Calculated properties

formula	symmetry	case	theory	remark	result
SnSb2Te4	R-3m	temperature: 300	r2SCAN+rVV10	-	lattice contribution to the thermal conductivity at 300 K, maximized over direction (Boltzmann equation, r2SCAN functional) 1.48 W/(m K); direction-averaged phonon thermal conductivity of the isotopically pure crystal at 300 K from the Boltzmann transport equation with r2SCAN 1.19 W/(m K); four-phonon contribution to the total scattering rate of heat-carrying phonons at 300 K (BTE, r2SCAN) 11.9 %; phonon mean free path at which the normalized cumulative κ_L reaches 0.5 (BTE with r2SCAN, T = 300 K) 7.7 nm; r2SCAN isotope effect P = (κ_pure − κ_nat)/κ_nat on the lattice thermal conductivity at 300 K 0.36 %
Y2Si2O7	P21/m	-	r2SCAN	-	lattice contribution to the thermal conductivity at 300 K, maximized over direction (Boltzmann equation, r2SCAN functional) 8.05 W/(m K)
CuHgInTe3	C2221	temperature: 300	r2SCAN	without scattering by electrons	lattice contribution to the thermal conductivity at 300 K, maximized over direction (Boltzmann equation, r2SCAN functional) 1.84 W/(m K); direction-averaged phonon thermal conductivity of the isotopically pure crystal at 300 K from the Boltzmann transport equation with r2SCAN 1.54 W/(m K); a-axis lattice thermal conductivity at 300 K (r2SCAN, phonon BTE) 1.03 W/(m K); κ_L along b at 300 K (r2SCAN, phonon BTE) 1.73 W/(m K); lattice thermal conductivity κ_L in the c direction at 300 K from the phonon BTE with the r2SCAN functional 1.84 W/(m K)
beta-NaGaO2	-	-	r2SCAN	-	lattice contribution to the thermal conductivity at 300 K, maximized over direction (Boltzmann equation, r2SCAN functional) 10.52 W/(m K); r2SCAN isotope effect P = (κ_pure − κ_nat)/κ_nat on the lattice thermal conductivity at 300 K 0.54 %
SrWN3	P21/c	temperature: 300, grain: 20	r2SCAN+rVV10	-	lattice contribution to the thermal conductivity at 300 K, maximized over direction (Boltzmann equation, r2SCAN functional) 3.19 W/(m K); direction-averaged phonon thermal conductivity of the isotopically pure crystal at 300 K from the Boltzmann transport equation with r2SCAN 2.21 W/(m K); four-phonon contribution to the total scattering rate of heat-carrying phonons at 300 K (BTE, r2SCAN) 11.2 %; phonon mean free path at which the normalized cumulative κ_L reaches 0.5 (BTE with r2SCAN, T = 300 K) 11.7 nm; a-axis lattice thermal conductivity at 300 K (r2SCAN, phonon BTE) 1.98 W/(m K); κ_L along b at 300 K (r2SCAN, phonon BTE) 1.53 W/(m K)
Zn2GaO2N	Cmc21	temperature: 300, grain: 20	r2SCAN	-	lattice contribution to the thermal conductivity at 300 K, maximized over direction (Boltzmann equation, r2SCAN functional) 41.19 W/(m K); direction-averaged phonon thermal conductivity of the isotopically pure crystal at 300 K from the Boltzmann transport equation with r2SCAN 38.12 W/(m K); four-phonon contribution to the total scattering rate of heat-carrying phonons at 300 K (BTE, r2SCAN) 8.5 %; phonon mean free path at which the normalized cumulative κ_L reaches 0.5 (BTE with r2SCAN, T = 300 K) 162.1 nm; a-axis lattice thermal conductivity at 300 K (r2SCAN, phonon BTE) 41.19 W/(m K); κ_L along b at 300 K (r2SCAN, phonon BTE) 25.82 W/(m K)
LiNO3	R-3c	-	r2SCAN+rVV10	-	lattice contribution to the thermal conductivity at 300 K, maximized over direction (Boltzmann equation, r2SCAN functional) 3.78 W/(m K)
RuAsTe	P21/c	-	r2SCAN	-	lattice contribution to the thermal conductivity at 300 K, maximized over direction (Boltzmann equation, r2SCAN functional) 23.79 W/(m K); r2SCAN isotope effect P = (κ_pure − κ_nat)/κ_nat on the lattice thermal conductivity at 300 K 9.4 %
Mg2ZnBN3	P63/mmc	-	r2SCAN	-	lattice contribution to the thermal conductivity at 300 K, maximized over direction (Boltzmann equation, r2SCAN functional) 38.42 W/(m K)
Li5Cu(PO4)2	Pm	-	r2SCAN	-	lattice contribution to the thermal conductivity at 300 K, maximized over direction (Boltzmann equation, r2SCAN functional) 3.70 W/(m K)
PbCu2O2	C2/c	-	r2SCAN	-	lattice contribution to the thermal conductivity at 300 K, maximized over direction (Boltzmann equation, r2SCAN functional) 3.50 W/(m K)
Sr6SnO8	Fm-3m	-	r2SCAN	-	lattice contribution to the thermal conductivity at 300 K, maximized over direction (Boltzmann equation, r2SCAN functional) 5.39 W/(m K)
Y4Zr3O12	P1	temperature: 300	r2SCAN	-	lattice contribution to the thermal conductivity at 300 K, maximized over direction (Boltzmann equation, r2SCAN functional) 4.34 W/(m K); direction-averaged phonon thermal conductivity of the isotopically pure crystal at 300 K from the Boltzmann transport equation with r2SCAN 3.58 W/(m K); four-phonon contribution to the total scattering rate of heat-carrying phonons at 300 K (BTE, r2SCAN) 7.9 %; phonon mean free path at which the normalized cumulative κ_L reaches 0.5 (BTE with r2SCAN, T = 300 K) 37.3 nm; a-axis lattice thermal conductivity at 300 K (r2SCAN, phonon BTE) 3.23 W/(m K); κ_L along b at 300 K (r2SCAN, phonon BTE) 4.33 W/(m K)
RaSrMgP2	Cmc21	-	r2SCAN+rVV10	-	lattice contribution to the thermal conductivity at 300 K, maximized over direction (Boltzmann equation, r2SCAN functional) 3.15 W/(m K)
Ga2SnTe	I-42d	-	r2SCAN	-	lattice contribution to the thermal conductivity at 300 K, maximized over direction (Boltzmann equation, r2SCAN functional) 9.18 W/(m K)
CaCd2ZnSe4	I-4	-	r2SCAN+rVV10	-	lattice contribution to the thermal conductivity at 300 K, maximized over direction (Boltzmann equation, r2SCAN functional) 2.11 W/(m K)